Calculated properties

* Sn₃S₂Se₂Te₂ (P3m1, trigonal): LDA N(E) within ~0.2 eV of EF 0.267 states/eV per atom